PuPd2Si2 in I4/mmm | HSE | calculated band gap Eg: 0.00 eV
CaMg2Hf9P3 in P-3m1, #164 | GGA-PBEsol | atomic volume: 22.6 A^3/atom